Calculated properties

MACE-MPA-0 (machine-learned potential) run on TiV2O4 [Imma, no. 74] (remark: doubtful) finished: atomic volume = 11 A^3/atom
BEEF-vdW run on Lu4SnC2Sb [P-6m2] finished: atomic volume = 21 A^3/atom
vdW-DF2 run on Ir2Ni [P-3m1] finished: atomic volume = 15 A^3/atom
OFR2 run on HfPd4Au [F-43m, no. 216] finished: atomic volume = 16 A^3/atom
PBEsol run on Mo2RuNi [P4/mmm, no. 123] finished: atomic volume = 14 A^3/atom
SOGGA run on Y3Lu3Ru4In2 [I4/mmm, no. 139] finished: atomic volume = 20 A^3/atom
PBEsol run on ordered Cd2Sn0.5Si0.5O4 [P2/m, no. 10] finished: atomic volume = 12 A^3/atom
PBEsol run on Sc4Nb3Se [Cmmm] finished: atomic volume = 20 A^3/atom
PBEsol run on In3AlP4 [I-42m] finished: atomic volume = 24 A^3/atom
TM run on Rb2AuCl [Cmcm, no. 63], +2.4% uniaxial strain along [010] finished: atomic volume = 36 A^3/atom
r²SCAN run on CaYCdAg [F-43m, no. 216] finished: atomic volume = 25 A^3/atom
PBEsol run on Na4Br3F [Pm-3m, no. 221] finished: atomic volume = 24 A^3/atom
r²SCAN run on Lu2PtAg [P4/mmm, no. 123] finished: atomic volume = 21 A^3/atom
OFR2 run on Ru2NiAl3 [P4/mmm, no. 123] finished: atomic volume = 13 A^3/atom
HSE06 run on ordered In1.5Al1.5NAs2 [P3m1, no. 156] finished: atomic volume = 21 A^3/atom
r²SCAN run on LiHg2TlTe2Se2 [C2, no. 5] finished: atomic volume = 31 A^3/atom
HISS run on HfCuZn6 [P4/mmm, no. 123] finished: atomic volume = 15 A^3/atom
HSE06 run on IrPd [R-3m, no. 166] finished: atomic volume = 14 A^3/atom
r²SCAN run on CuPt [P4/mmm, no. 123] finished: atomic volume = 13 A^3/atom
vdW-DF3-opt1 run on Zr2Ru [I4/mmm, no. 139] finished: atomic volume = 19 A^3/atom
r2SCAN+D3(BJ) run on SnTiSe2Te2 [P3m1, no. 156] finished: atomic volume = 27 A^3/atom
HSE06 run on ordered Cs0.5Rb0.5KAuP [Pm, no. 6] finished: atomic volume = 31 A^3/atom
r²SCAN run on Cs2PdH4 [P4_2/mnm, no. 136], +2.4% uniaxial strain along [001] finished: atomic volume = 25 A^3/atom
PET-OMat-S (machine-learned potential) run on MgPtNiAl [F-43m] finished: atomic volume = 14 A^3/atom